First-principles data

Experimentally, unstrained SrHfO3 (perovskite) has a density of 7.74 g/cm³ (from unit-cell volume). According to GGA-PBE, strontium hafnium oxide (SrHfO3) [Imma] ((001) plane strained biaxially by -3%) has a lattice parameter a of 5.671 Å, a lattice parameter b of 7.963 Å, a cell length c of 5.964 Å, a density ρ of 7.748 g/cm³, a mean distance to the closest neighbouring atom of 2.158 Å and a shortest O–neighbor distance in the first coordination shell of 2.057 Å. At the GGA-PBEsol level, Sr6CN2Se [P4/mmm] shows a lattice parameter a of 4.971 Å, a cell length c of 10.05 Å, a density ρ of 4.312 g/cm³ and a mean distance to the closest neighbouring atom of 2.686 Å.